First-principles data

r2SCAN+rVV10 gives the reaction BCl3(g) → BCl2* + Cl* (dissociative adsorption) at the two atoms of the upper terrace's last dimer (bare Si and bare Si) on otherwise H-passivated Si(001)-2×1 surface with rebonded SB steps (surface cell area 4.73 nm²) (remark: a bare dimer is flat rather than buckled in some state) a R(B-Si) in the transition-state geometry, new bond of 3.14 Å, a R(Cl-Si) in the transition-state geometry, new bond of 4.59 Å, a transition-state interatomic distance of the B–Cl bond broken in the reaction of 1.75 Å and a lower bound on the magnitude of the imaginary frequency at the transition state of 112 1/cm.